SbTe in P63/mmc, started as wurtzite by LDA (VWN) (remark: doubtful: it includes the strain energy of another functional's geometry) → relative energy vs. the P-3m1 polymorph 344.2 meV/atom
ordered Si0.25Ge0.75O2 in C2 by PBE0@PBE → calculated E_gap 6.46 eV
Zr2CS MAX phase by LDA → mean density of states in a window of roughly ±0.2 eV centred on EF 0.218 states/eV per atom
ordered Ga0.5Al0.5Sb in R3m by r²SCAN → directionally averaged hole effective mass (harmonic mean) 0.113 m0, polycrystalline shear modulus in the Voigt-Reuss-Hill approximation 32.62 GPa, Young's modulus (Voigt–Reuss–Hill average) 81.62 GPa, c11 104.0 GPa, c12 32.75 GPa